formula, case, functional, remark, "5-cell median of log₁₀ permeability at 25 °C in the dilute limit, with permeability in mol·m/(m²·s·Pa)", "5-cell median of log₁₀ permeability at 200 °C in the dilute limit, with permeability in mol·m/(m²·s·Pa)", "5-cell median of log₁₀ permeability at 400 °C in the dilute limit, with permeability in mol·m/(m²·s·Pa)", "5-cell median of log₁₀ permeability at 900 °C in the dilute limit, with permeability in mol·m/(m²·s·Pa)"
densified amorphous SiO2, one Kr atom, transition-state theory on r2SCAN on r2SCAN+rVV10 geometries, not checked against measurements; the glass is a bond-switching model; uncertain by an order of magnitude or more; a real film may be far more permeable, -72.8, -51.3, -40.4, -29.3